Q: What does PBE0 give for petedunnite (CaZnSi2O6)?
A: The calculated energy gap is 6.90 eV.

Task: estimate the r²SCAN result for Gd5Y3O12 [I2_12_12_1].
Answer: volume 15.4 Å3/atom

Q: What does HSE06 with spin-orbit coupling give for CuCdGaS3 [C222_1]?
A: The calculated energy gap is 1.92 eV.

Task: estimate the r²SCAN result for Na4LiF5 [Immm].
Answer: enthalpy of formation -2.96 eV per atom

Task: estimate the r2SCAN+U+rVV10 result for Na3MoO4 [Pmn2_1].
Answer: volume 14.0 Å3/atom

Task: estimate the r²SCAN result for Hf3AlO [Cmcm].
Answer: bulk modulus K 159 GPa

Task: estimate the r²SCAN result for Nb5Te [Cmmm].
Answer: volume 18.5 Å3/atom

Task: estimate the r2SCAN+rVV10 result for CuC3N4H5S [P2_1/c].
Answer: modulus of elasticity in shear 12 GPa and Young's modulus (Y) 29 GPa